Calculated properties

Calculations on O interstitial near the interface of SiO<sub>2</sub> on the (0001) and (000-1) faces of 4H-SiC, model 3 (interface 1 of SiO<sub>2</sub> on Si-face 4H-SiC (0001), 5.6 Å into the 4H-SiC, coordinated by 1 C and 2 Si in charge state +2 and by 4 Si in charge state -2) with HSE (remark: one site in one model; its depth differs with its charge) yield a net spin polarization N↑ − N↓ in charge state +1 of 1 μB, a minimum bond length at the O atom (O–C bond), charge state +1 of 1.382 angstrom, an intrinsic atomic orbital (IAO) partial charge of O in charge state +1 of -0.56 e and a Hirshfeld spin on the main spin-bearing atom, C, q = +1 of 0.53 μB.
With r²SCAN, we obtain for a Ga atom (with a share of the trapped electrons; neighbours O at 1.87, 1.89 and 1.91 Å; nearest metal Ga at 2.42 Å; 1.61 Å from the defect) at an O vacancy holding one H (charge -1; as H on metal; the missing O was bonded to 2 Ga and 1 Zn; nearest metals Ga at 1.6 Å, Ga at 1.6 Å, Zn at 2.3 Å, Ga at 2.9 Å and Ga at 3.1 Å) in amorphous Ga-Zn oxide (Ga:Zn = 5:1) (remark: not checked against measurements; a learned potential made the glass; metals trap two of the electrons; without the cell's charged background, about 0.2 eV higher per unit of positive charge; with the core hole its sign may differ) a Ga 1s binding energy shift without final-state effects, relative to the Ga average in the defect-free film of -0.20 eV and an initial-state chemical shift of the Ga 1s XPS binding energy from the same atom's defect-free value of 0.17 eV.
Calculations on the reactant complex of the gas-phase ligand exchange Ir(CH2CHCHCH2)Cp + Al(CH3)3 → Ir(CH2CHCHCH2)(CH3) + Al(CH3)2Cp (S = 0) with ωB97M-V//ωB97X-D3(BJ) (remark: not checked against measurements) yield a H − H(separated reactants) at 298 K of -58.2 kJ/mol.
With RPBE-D3//r2SCAN+rVV10, we obtain for MoCl<sub>5</sub> on hydroxylated β-Ga<sub>2</sub>O<sub>3</sub>(010) with 5.8 nm⁻² terminal and 5.8 nm⁻² bridging OH (molecular adsorbate, areal density 0.73 nm⁻²) (remark: not checked against measurements; at best metastable, as a reacted form is lower in r2SCAN+rVV10; a bond of the surface opens) an electronic adsorption energy ΔE<sub>ads</sub>, exothermic negative of -1.85 eV.
Calculations on an In atom (bonded to 6 O; 2.92 Å from the defect) at two interstitial H from a split H2 (charge 0; as one H on metal and a hydroxyl; the metals nearest to either H are In at 1.8 Å, In at 2.6 Å, In at 2.6 Å, In at 2.6 Å and In at 2.7 Å) in amorphous In-Ga-Zn-O (In:Ga:Zn = 4:1:1) with r²SCAN (remark: such values missed their lab check, which had only other elements; a learned potential made the glass) yield a C_Q(¹¹⁵In) of -182 MHz and an EFG asymmetry parameter η of 0.51.
With RPBE//rev-vdW-DF2, we obtain for the reaction Cu(hfac)(cod)* → Cu(hfac)* + cod* on Al-terminated θ-CuAl2(001) precovered with 1.6 hfac per nm² (1.83 nm² cell, cod: 1,5-cyclooctadiene, hfac: hexafluoroacetylacetonate) (remark: the barrier may be far too high, as the path may not begin at the reactant's lowest pose; the surface itself rearranges; the layer rearranges into a higher form than its reference, and a lower one may exist; further bonds break past the saddle) a transition-state energy referenced to the vapor-phase reactant of 1.63 eV.
Calculations on an iridium atom occupying an indium lattice site in bixbyite In<sub>2</sub>O<sub>3</sub> (on In bonded to 6 O at 2.18 Å on average, magnetization 2 μB per cell at charge +2 and 1 μB per cell at charge +1) with DD-r2SCAN (remark: the host also self-traps holes; from an extrapolated curve; such barriers missed their lab check, and real ones can be far lower) yield a hole capture barrier E<sub>b</sub> (classical, CCD, initial charge state q = +1) of 0.29 eV.
Calculations on the Cl-N complex (off-center substitutional Cl at the Ru site, interstitial N) in Ru in #194 (96-site supercell, Cl–N distance 3.52 Å, no shared host neighbors, Cl coordinated by 3 Ru and N by 6 Ru) with RPBE on rescaled r2SCAN geometries (remark: not checked against measurements; may include binding to the vacancy beside Cl; the interaction reaches far, so further shells and periodic images may matter) yield an E<sub>b</sub> (positive if bound) of 0.275 eV.
Calculations on polar orthorhombic (Pca21) Hf0.5Zr0.5O2 with Mg on 6.25% of the cation sites and Ta on 12.5% of the cation sites (stress-free, one quasi-random Hf13Zr13Ta4Mg2O64 cell, uniform polarization reversal with the polar and spacer layers swapping roles) with GGA-PBEsol (remark: the same calculation in r2SCAN+rVV10 missed its lab check; another path to the same state is lower; real films switch at far lower fields) yield a forward-switching intrinsic E<sub>c</sub>, from the steepest gradient of the energy–polarization path of 11.8 MV/cm and an E<sub>c</sub>,int from the path's maximum slope, backward direction of 11.1 MV/cm.
With binary-encounter-Bethe (BEB) theory on Hartree-Fock orbitals with an ωB97M-V threshold, we obtain for gaseous PCl2(NiPr2) (name: dichloro(diisopropylamino)phosphine) (remark: not checked against measurements) a total electron-impact ionization cross section at 10 eV of 0.165 Å², a total electron-impact ionization cross section at 12 eV of 0.773 Å², a total electron-impact ionization cross section at 15 eV of 2.83 Å², a total electron-impact ionization cross section at 20 eV of 8.66 Å², a total electron-impact ionization cross section at 30 eV of 17.4 Å² and a total electron-impact ionization cross section at 50 eV of 24.8 Å².
Calculations on a carbon atom occupying an oxygen lattice site adjacent to a tantalum atom occupying a hafnium lattice site in monoclinic HfO<sub>2</sub> (ground-state configuration in each charge state) with r²SCAN (remark: one charge would lose its carrier to a band; not checked against measurements) yield a transition level ε(-1/-2) measured from the VBM of 4.73 eV, a pressure coefficient of the energy separation from the VBM up to the (-1/-2) level of 25 meV/GPa and a pressure coefficient of the depth of the (-1/-2) charge transition level below the conduction band edge of -19 meV/GPa.
Calculations on an O atom (neighbours In at 2.12 Å (which has 6 O), In at 2.17 Å (5 O), In at 2.17 Å (5 O), In at 2.43 Å (6 O); 3.64 Å from the defect) at an O vacancy holding one H (charge +1; as H on metal; the missing O was bonded to 3 In; nearest metals In at 1.9 Å, In at 2.0 Å, In at 2.1 Å, Zn at 3.5 Å and In at 3.5 Å) in amorphous In-Zn oxide (In:Zn = 5:1) with LAK ΔSCF on r2SCAN geometries (remark: not checked against measurements; a learned potential made the glass; without the cell's charged background, about 0.2 eV higher per unit of positive charge) yield an O 1s core-level binding energy shift relative to the O average in the defect-free film of -0.30 eV.
With HSE, we obtain for a nitrogen atom occupying an oxygen lattice site adjacent to a tin atom occupying a silicon lattice site in quartz (SiO<sub>2</sub>) in No. 154 (ground-state configuration in each charge state) (remark: not checked against measurements) a lowest of the three principal elastic dipole components, charge -1, Fermi level pinned to the VBM (positive = lattice dilation) of -1.1 eV, a second-largest principal value of the elastic dipole tensor P<sub>ij</sub> at q = -1 with the Fermi level at the valence band edge (positive sign for expansion) of 3.3 eV and a largest principal elastic dipole component, q = -1, Fermi level referenced to and set at the VBM (positive sign for lattice dilation) of 8.0 eV.
Calculations on Mo–O bond cleavage in MoO<sub>2</sub>(OH)-OMoO<sub>2</sub>OH (a cluster model of MoO<sub>3</sub>) by H<sub>3</sub>PO<sub>4</sub> in aqueous solution (extra explicit waters: 4, etchant: 1 M, path: new group binds to the metal first) with ωB97M-V/SMD//B3LYP-D4 (remark: this method missed its lab check; the change with temperature is unreliable; the metal has fewer neighbors than in many solids, so may react far more easily than its film; the metal may hold too few waters; ωB97M-V's barriers on metals are below measured ones; forms with a further bridge, which can be much lower, were left out) yield a Gibbs free energy barrier at 80 °C (largest rise from the reactants or any preceding minimum) of 45.7 kJ/mol, a log10 k (Eyring, per bond, k in s⁻¹, 80 °C, 1 M etchant) of 6.1, a Gibbs free energy barrier at 160 °C (largest rise from the reactants or any preceding minimum) of 56.7 kJ/mol and a log10 k (Eyring, per bond, k in s⁻¹, 160 °C, 1 M etchant) of 6.1.
With PBEsol on r2SCAN+rVV10 geometries, we obtain for La–K co-substituted SrZrO<sub>3</sub> perovskite, 1 La + 1 K on Sr sites in a 8-f.u. cell (Pm-symmetry configuration, lowest in energy of those found, stress σ = 0, pseudocubic directions with c ≥ b ≥ a) (remark: not checked against measurements) a mean Sr Born charge Z* parallel to a of 2.46 e, a mean Born effective charge Z*<sub>bb</sub> of Sr of 2.46 e, a site-averaged BEC of Sr along c of 2.58 e, a mean La Born charge Z* parallel to a of 3.98 e, a mean Born effective charge Z*<sub>bb</sub> of La of 4.25 e and a site-averaged BEC of La along c of 3.83 e.
Calculations on a C atom (bonded to 3 H and Al, and to Ta of the surface) of intact adsorbed AlMe2(OiPr) on distorted form of the adsorbate-free c-TaN(100) surface (adsorption density 0.65 nm⁻²) with r2SCAN ΔSCF on r2SCAN+rVV10 geometries (remark: not checked against measurements; the thin slab distorts; the surface is metastable, as it has a lower form; the slab is probably too thin, so it may be 0.4 eV off) yield a core-level C 1s binding-energy shift (relative to C bonded to 3 H and Al in gaseous AlMe2(OiPr), 1.95 Å from its heavy neighbour, after adding the adsorbate-free surface's work function) of -1.68 eV, an initial-state part of the C 1s shift (relative to C bonded to 3 H and Al in gaseous AlMe2(OiPr), 1.95 Å from its heavy neighbour, after adding the adsorbate-free surface's work function) of 0.61 eV and a final-state (screening) part of the C 1s shift (relative to C bonded to 3 H and Al in gaseous AlMe2(OiPr), 1.95 Å from its heavy neighbour, after adding the adsorbate-free surface's work function) of -2.29 eV.
With GGA-PBEsol, we obtain for an isolated cobalt adatom on the (111) surface of aluminum subjected to 3% tensile biaxial strain (remark: the same calculation in r2SCAN+rVV10 missed its lab check on metal adatoms; the adatom is metastable, as it's lower once it enters or rearranges the surface; it's partly embedded in the top layer) an E<sub>ad</sub>, free-atom reference (negative for exothermic adsorption) of -4.871 eV.
Calculations on substitutional sodium in cubic diamond (C) (total magnetic moment 0 μB for q = +1 and 1 μB for q = 0, metastable configuration at q = 0) with HISS (remark: the spin is unsure; may be a broken-symmetry spin state; such values missed their lab check) yield an E<sub>rel</sub> (q = +1, from the q = 0 geometry) of 0.33 eV, a Huang-Rhys parameter for charge state +1, from the relaxed geometry of charge state 0 of 9.6, an effective phonon energy ħΩ in charge state +1, along the +1/0 configuration coordinate of 34 meV, an E<sub>rel</sub> (q = 0, from the q = +1 geometry) of 0.24 eV, a Huang-Rhys parameter for charge state 0, from the relaxed geometry of charge state +1 of 6.9 and an effective phonon energy ħΩ in charge state 0, along the +1/0 configuration coordinate of 35 meV.
With LDA, we obtain for a bilayer of GaSe-type GaInS2 (S-Ga-In-S from the bottom) on GaSe in AbbA AccA stacking (stacking notation starts at the bottom, capitals mark anions, common in-plane lattice imposed on the layers) (remark: not checked against measurements) an energy relative to AbbA BaaB stacking of 59.06 meV per unit cell, a van der Waals gap (distance between facing atomic planes) of 3.767 angstrom and an out-of-plane potential difference (top minus bottom, in vacuum) of -345.7 mV.
Calculations on a silicon atom occupying an indium lattice site adjacent to a hydrogen interstitial in zinc-blende InP (charge 0, atom: Si with 1 H at 1.53 Å and 4 P at 2.30 to 2.82 Å, part of the defect) with r2SCAN ΔSCF (remark: such values missed their lab check; one k-point can split like atoms by about 0.3 eV; the frozen core may make Si's shifts 10 to 20% too large) yield a Si 2p core-level shift with respect to Si_In in the +1 charge state of -0.71 eV, a Si 2p BE shift due to initial-state effects, relative to the Si-on-In defect at q = +1 of -0.75 eV and a core-hole screening contribution to the Si 2p binding-energy shift with respect to substitutional Si_In with charge +1 of 0.04 eV.
With HSE, we obtain for a Ga atom (bonded to 4 N at 1.94 to 1.97 Å; 3.6 Å from the defect's centre; 4.0 Å into the GaN from the interface at the N face (000-1) of GaN) at interstitial H (charge +1; 5.2 Å into the GaN from the interface at the N face (000-1) of GaN) in a stack of slab of GaN with Si<sub>3</sub>N<sub>4</sub>-covered polar faces (remark: one small model of the interface) a ground-state IAO charge of Ga of 0.85 e.
Calculations on an O atom (bonded to 3 Ga; 2.50 Å from the defect) at an O vacancy with two H 3.9 and 4.1 Å away (charge 0; as two H on metals; the missing O was bonded to 3 Ga; the metals nearest to the vacant site are Ga at 2.1 Å, Ga at 2.1 Å, Ga at 2.8 Å, Ga at 2.9 Å and Ga at 2.9 Å) in a-InGaO (In:Ga = 1:5) with r²SCAN (remark: such values missed their lab check; a learned potential made the glass; includes a lasting rearrangement of the glass) yield a C_Q(¹⁷O) of 5.51 MHz and an EFG asymmetry parameter η of 0.64.
Calculations on the etch step F2(g) → F (on a further H) + F (on a further N), with the surface's N-H parted, which frees HF (the first reaction of F2 near the Si-N back bond of (*N)3SiF) on Si<sub>3</sub>N<sub>4</sub> (amorphous, surface F: 4.3 nm⁻², surface NH: 4.3 nm⁻²) (near the site: one N that starts bonded to Si at 1.74, Si at 1.77 and Si at 1.79 Å, 1.16 nm² cell) with rev-vdW-DF2//r2SCAN+rVV10 (remark: not checked against measurements; its edge-sharing tetrahedra may be unusually reactive; one patch of a glass that a learned potential made; one site of one small amorphous model; the surface is metastable, as it has a lower form) yield a ΔE (separated reactants → product) of -1.97 eV.
With r²SCAN, we obtain for a magnesium atom occupying a silicon lattice site adjacent to a silicon-on-carbon antisite defect in 4H-SiC (4H polytype, charge +4, Cs symmetry, local vibrational mode: the highest of 2 found about its light atoms, mostly of atoms other than the defect's Si, in a phonon gap) (remark: its lab check passed, but had no case like this; further local modes may be missing) a ¹²C→¹³C isotope shift of the harmonic frequency for one C atom 1.97 Å from the defect's Si of -12.0 cm-1.